Simulation summary

Calculations on the initial uptake of tricarbonyl(trimethylenemethane)ruthenium after the inhibitor acetylacetone (enol) (100 Pa; a full layer wherever it stays) on bare Ru(0001) versus hydroxylated monoclinic ZrO2(-111), with 4.5 bridging OH per nm² (precursor at 10 Pa) with transition-state theory on rev-vdW-DF2//r2SCAN+rVV10 (no better than guessing on published processes) (remark: this method missed its lab check on sticking probabilities; first steps on ideal surfaces, not a film's selectivity; this approach missed its lab check on selectivity; uptake on Ru(0001) is rough; uptake on ZrO2 may be too low) yield an orders of magnitude by which uptake on Ru(0001) is faster than on ZrO2 at 150 °C of 31.4, an orders of magnitude by which uptake on Ru(0001) is faster than on ZrO2 at 250 °C of 25.3 and an orders of magnitude by which uptake on Ru(0001) is faster than on ZrO2 at 350 °C of 21.2.